cobalt metastannate (R3c), (112̄0) face, O termination above O and O
functional: r²SCAN+U
surface energy γ: 1.7 J/m^2

bismuth iridate pyrochlore, (110) face, a half layer of BiIr termination above 2 O
functional: DFT (r2SCAN)
surface energy γ: 1.3 J/m^2

BaYAuTeSe₂ (Cmcm), (010) face, Ba termination above 2 Se
functional: r²SCAN+rVV10
surface energy γ: 0.6 J/m^2

CaGaSn (P6₃/mmc), (101̄0) face, 0.5 Ca (out of 2 Ca) termination above Ga (out of GaSn), Sn (out of GaSn), 1.5 Ca (out of 2 Ca) and GaSn
functional: DFT (r2SCAN)
surface energy γ: 0.9 J/m^2

AgIn₂AsS₂ (I4̄m2), (001) face, a half layer of Ag termination above S
functional: r²SCAN+rVV10
surface energy γ: 0.4 J/m^2

Ba2TaO5 (Pnma), (001) surface, ending in Ba over O
functional: DFT (r2SCAN)
surface energy γ: 0.5 J/m^2

Ca₂Bi (I4/mmm), (001) face, Ca termination above Bi
functional: r²SCAN+rVV10
surface energy γ: 0.6 J/m^2

Ca₃Zn₉Al₂ (Immm), (100) face, Ca₃Zn₉Al₂ termination above Ca₃Zn₉Al₂
functional: DFT (r2SCAN)
surface energy γ: 1.0 J/m^2

potassium lutetium sulfide (R3̄m), (0001) face, a half layer of K termination above S
functional: DFT (r2SCAN)
remark: The ionisation energy lies outside the usual range, so it may be wrong
surface energy γ: 0.6 J/m^2

chromium tetraboride (Immm), (001) face, 2 B termination above Cr
functional: DFT (r2SCAN)
surface energy γ: 4.4 J/m^2

Ca2Sb (I4/mmm), (101) surface, ending in half a plane of Ca over Ca and Sb
functional: r²SCAN+rVV10
surface energy γ: 0.8 J/m^2

Mg (I4/mmm), (110) surface, ending in Mg over Mg
functional: DFT (r2SCAN)
surface energy γ: 0.6 J/m^2
lab value: Mg (P63/mmc): mean surface energy 0.79 J/m²

Ga₂SiSe (I4̄2d), (110) face, Ga termination above SiSe
functional: DFT (r2SCAN)
surface energy γ: 0.7 J/m^2

dysprosium phosphide (Fm3̄m), (110) face, a half layer of DyP termination above DyP
functional: DFT (r2SCAN)
surface energy γ: 1.3 J/m^2

Cs₂Ni(NO₃)₄ (P1̄), (010) face, O (out of 3 O) termination above N, 2 O (out of 3 O) and O
functional: r²SCAN+U
surface energy γ: 0.2 J/m^2

SrCaSn2O6 (Pmn21), (010) surface, ending in 2 O over SrO
functional: DFT (r2SCAN)
surface energy γ: 1.4 J/m^2

CaPdTeO₆ (P3̄1c), (101̄0) face, Pd (out of PdTe) termination above a half layer of O, a half layer of O, Te (out of PdTe) and Ca₂O₄
functional: DFT (r2SCAN)
surface energy γ: 1.5 J/m^2

Zr10Al6O (P-31m), (10-11) surface, ending in half a plane of Zr2O over Al
functional: DFT (r2SCAN)
surface energy γ: 1.8 J/m^2

CaAu3Ga (Pa-3), (111) surface, ending in 3 Au over 3 Ca
functional: DFT (r2SCAN)
surface energy γ: 0.9 J/m^2

Ag₄OF₂ (C2/m), (100) face, a half layer of F termination above 2 Ag
functional: DFT (r2SCAN)
surface energy γ: 0.5 J/m^2

YScCu (Pnma), (100) face, Cu termination above Sc
functional: DFT (r2SCAN)
surface energy γ: 1.4 J/m^2

Ba2EuReO6 (Fm-3m), (100) surface, ending in half a plane of Ba over O
functional: DFT (r2SCAN)
surface energy γ: 1.1 J/m^2

ZnIn₂SnSb₄ (I4̄2m), (001) face, a half layer of In termination above 2 Sb
functional: r²SCAN+rVV10
surface energy γ: 0.7 J/m^2

Sn₂Te₅ (C2/m), (100) face, SnTe termination above Te
functional: r²SCAN+rVV10
surface energy γ: 0.2 J/m^2

Gd₃MnAlS₇ (P6₃), (101̄0) face, a half layer of Mn termination above 2 S
functional: DFT (r2SCAN)
surface energy γ: 0.7 J/m^2

Sc₅Ag₄Si₆ (Immm), (001) face, Sc termination above 2 Ag
functional: DFT (r2SCAN)
surface energy γ: 1.4 J/m^2

NH4NaSO4·2H2O (P212121), (101) surface, ending in H (out of H5NaO2) over H (out of HO), N, H, H2O, O (out of HO), H4NaO2 (out of H5NaO2) and O
functional: r²SCAN+rVV10
surface energy γ: 0.3 J/m^2

Ta5Nb4Fe (P4/mmm), (110) surface, ending in Ta5Nb4Fe over Ta5Nb4Fe
functional: DFT (r2SCAN)
surface energy γ: 2.4 J/m^2

lithium hydrogen sulfate (P2₁/c), (010) face, LiO termination above O
functional: r²SCAN+rVV10
surface energy γ: 0.5 J/m^2

CuSiF₆·4H₂O (P2₁/c), (001) face, FH₂ termination above FO
functional: r²SCAN+rVV10
surface energy γ: 0.4 J/m^2

Ca₅Si₂O₈(CO₃) (P2₁/c), (101̄) face, 2 Ca termination above CaO₂
functional: DFT (r2SCAN)
surface energy γ: 1.0 J/m^2

YbPdGa (Pnma), (001) surface, ending in Yb over Pd
functional: DFT (r2SCAN)
surface energy γ: 1.3 J/m^2